According to r²SCAN, LaV2O6(IO3) [Pbcm, orthorhombic] has a c-axis electron effective mass of 1.8 m_0. At the r²SCAN level, ThZnAsN [R-3m, rhombohedral] shows an electron effective mass in the ab plane of 0.66 m_0 and a c-axis electron effective mass of 0.33 m_0. At the r²SCAN+rVV10 level, CsHfPS5 [P-1] shows a b-axis electron effective mass of 0.57 m_0, an electron effective mass in a direction tilted 14 degrees from the c axis of 13 m_0 and an electron effective mass at 6° from the normal to the bc plane of 37 m_0. At the r²SCAN level, Ce2Cu2O2TeSe [P4mm] shows an electron effective mass in the ab plane of 0.81 m_0.